Simulation summary

1. amorphous form of InGaZnO4, Ga atom (with a share of the trapped electrons; neighbours O at 1.84, 1.84 and 1.94 Å; nearest metal Ga at 2.60 Å; 2.92 Å from the defect) at an O vacancy holding one H (charge -1; as H on metal; the missing O was bonded to 1 In, 1 Ga and 1 Zn; nearest metals Zn at 2.0 Å, In at 2.1 Å, Ga at 2.2 Å, Ga at 2.6 Å and Ga at 2.9 Å): r²SCAN (remark: a learned potential made the glass; it may ionize in a larger cell; metals trap two of the electrons, and in HSE06 such forms are almost never as stable as charge +1) gain of s electrons in the atom's sphere (relative to the same atom without the defect) 0.07